{"formula": "Sc₃TaN₄", "sg": "Cmmm, No. 65", "case": "temperature: 1600", "xc": "PET-MAD", "difference between the largest and the smallest expansion along the cell's axes, from 300 K to 1600 K, in dynamics under a universal potential [10⁻⁶/K]": 0.5}
{"formula": "TiGeSb", "sg": "P4/nmm, No. 129", "case": "temperature: 1600", "xc": "PET-MAD", "difference between the largest and the smallest expansion along the cell's axes, from 300 K to 1600 K, in dynamics under a universal potential [10⁻⁶/K]": 11.3}
{"formula": "TaW₇", "sg": "Im3̄m, No. 229", "case": "temperature: 1600", "xc": "PET-MAD", "difference between the largest and the smallest expansion along the cell's axes, from 300 K to 1600 K, in dynamics under a universal potential [10⁻⁶/K]": 0.0}
{"formula": "tetragonal WSi₂", "case": "temperature: 1600", "xc": "PET-MAD", "difference between the largest and the smallest expansion along the cell's axes, from 300 K to 1600 K, in dynamics under a universal potential [10⁻⁶/K]": 4.6}
{"formula": "NdNi₆Ge₄", "sg": "P6̄m2, No. 187", "case": "temperature: 1600", "xc": "PET-OMat", "difference between the largest and the smallest expansion along the cell's axes, from 300 K to 1600 K, in dynamics under a universal potential [10⁻⁶/K]": 9.7}
{"formula": "Ti₂In₂N", "sg": "R3̄m, No. 166", "case": "temperature: 1600", "xc": "PET-MAD", "difference between the largest and the smallest expansion along the cell's axes, from 300 K to 1600 K, in dynamics under a universal potential [10⁻⁶/K]": 0.9}
{"formula": "NbIrGe", "sg": "Pnma, No. 62", "case": "temperature: 1600", "xc": "PET-MAD", "difference between the largest and the smallest expansion along the cell's axes, from 300 K to 1600 K, in dynamics under a universal potential [10⁻⁶/K]": 11.8}
{"formula": "Hf5Al2C3", "sg": "R-3m", "case": "temperature: 1600", "xc": "PET-MAD", "difference between the largest and the smallest expansion along the cell's axes, from 300 K to 1600 K, in dynamics under a universal potential [10⁻⁶/K]": 3.0}